Computed values

[r2SCAN] SnNi3S2Se2 in C2, neutral S-on-Sn antisite, 32-atom cell: mean outward NN displacement Δr around the defect = 0.084 Å, largest displacement of a host atom = 0.288 Å
[PBEsol] LaPdBi2 in C2/m, #12, neutral Pd-site vacancy, supercell of 32 atoms: mean outward NN displacement Δr around the defect = -0.108 Å, largest displacement of a host atom = 0.121 Å
[r2SCAN] barium manganite in R3m, #160, neutral Mn-site vacancy (site 3 of 3), supercell of 30 atoms: mean outward NN displacement Δr around the defect = 0.176 Å, largest displacement of a host atom = 0.293 Å
[r2SCAN] MnZrO3 in R3c, #161, neutral Zr antisite on the Mn site, supercell of 40 atoms: mean outward NN displacement Δr around the defect = -0.016 Å, largest displacement of a host atom = 0.057 Å
[HSE06] ZnN2H4Te in P21, #4, neutral H-site vacancy (site 4 of 4), supercell of 32 atoms: mean outward NN displacement Δr around the defect = 0.332 Å, largest displacement of a host atom = 0.690 Å
[r2SCAN] CoPtNi3Al3 in Pm, #6, neutral Ni-site vacancy (site 1 of 3), supercell of 24 atoms: mean outward NN displacement Δr around the defect = -0.027 Å, largest displacement of a host atom = 0.192 Å
[r2SCAN+D3(BJ)] ordered Hf0.6Ti0.4Se2 in P-3m1, #164, neutral Se-site vacancy (site 1 of 5), supercell of 45 atoms: mean outward NN displacement Δr around the defect = 0.289 Å, largest displacement of a host atom = 0.308 Å
[r2SCAN] Sc6RuP2 in P31m, neutral Sc vacancy (12-fold site), 27-atom cell: mean outward NN displacement Δr around the defect = -0.079 Å, largest displacement of a host atom = 0.453 Å
[r2SCAN] ordered Ga0.5Al0.5BP2 in Pm, #6, neutral Al antisite on the Ga site, supercell of 64 atoms: mean outward NN displacement Δr around the defect = 0.003 Å, largest displacement of a host atom = 0.014 Å
[r2SCAN] Sr2ZrTiO6 in I4/m, neutral Ti-on-Sr antisite, 30-atom cell: mean outward NN displacement Δr around the defect = -0.060 Å, largest displacement of a host atom = 0.753 Å
[r2SCAN] Cs2NaCrF6 in Fm-3m, #225, neutral Cr-site vacancy, supercell of 40 atoms: mean outward NN displacement Δr around the defect = 0.373 Å, largest displacement of a host atom = 0.373 Å
[HSE06] Cs3PS3 in R3m, #160, neutral Cs-site vacancy, supercell of 28 atoms: mean outward NN displacement Δr around the defect = -0.063 Å, largest displacement of a host atom = 0.433 Å
[r2SCAN] ordered Ga0.375Al0.625P0.5As0.5 in R3m, #160, neutral As antisite on the Ga site (next to 1 As and 3 P), supercell of 48 atoms: mean outward NN displacement Δr around the defect = 0.139 Å, largest displacement of a host atom = 0.147 Å
[r2SCAN] Ta5VC3 in P3m1, neutral Ta vacancy (site 2 of 5), 36-atom cell: mean outward NN displacement Δr around the defect = 0.062 Å, largest displacement of a host atom = 0.089 Å
[r2SCAN] Sr2ScO3Cl in P4/nmm, neutral Cl vacancy, 28-atom cell: mean outward NN displacement Δr around the defect = -0.011 Å, largest displacement of a host atom = 0.035 Å
[r2SCAN] CaScPt2Al in I-4m2, neutral Ca-on-Sc antisite, 45-atom cell: mean outward NN displacement Δr around the defect = 0.076 Å, largest displacement of a host atom = 0.122 Å
[r2SCAN] Ta4Nb2C3 in P3m1, #156, neutral Nb-site vacancy (site 2 of 2), supercell of 36 atoms: mean outward NN displacement Δr around the defect = 0.061 Å, largest displacement of a host atom = 0.080 Å
[r2SCAN+D3(BJ)] In3Se2S in C2/m, neutral Se-on-S antisite, 36-atom cell: mean outward NN displacement Δr around the defect = 0.048 Å, largest displacement of a host atom = 0.052 Å
[r2SCAN+D3(BJ)] ordered Hf0.8Zr0.2S0.4Se1.6 in P3m1, #156, neutral Se-site vacancy (site 6 of 8), supercell of 45 atoms: mean outward NN displacement Δr around the defect = 0.319 Å, largest displacement of a host atom = 0.343 Å
[r2SCAN] SrPdAg4 in P-6m2, #187, neutral Ag antisite on the Pd site, supercell of 36 atoms: mean outward NN displacement Δr around the defect = 0.024 Å, largest displacement of a host atom = 0.096 Å
[r2SCAN] ordered Nb2In0.5Ga0.5B in P-6m2, #187, neutral Ga antisite on the In site, supercell of 32 atoms: mean outward NN displacement Δr around the defect = -0.021 Å, largest displacement of a host atom = 0.044 Å
[r2SCAN] ordered YAs0.75Sb0.25 in Cmmm, #65, neutral Y-site vacancy (next to 4 As and 2 Sb), supercell of 32 atoms: mean outward NN displacement Δr around the defect = -0.033 Å, largest displacement of a host atom = 0.232 Å
[r2SCAN] Ca3YPt4 in I4/mmm, #139, neutral Pt-site vacancy, supercell of 32 atoms: mean outward NN displacement Δr around the defect = 0.014 Å, largest displacement of a host atom = 0.077 Å
[r2SCAN] Mg2AuZn3 in Fmmm, #69, neutral Mg-site vacancy (next to 4 Au, 2 Mg and 8 Zn), supercell of 36 atoms: mean outward NN displacement Δr around the defect = -0.074 Å, largest displacement of a host atom = 0.281 Å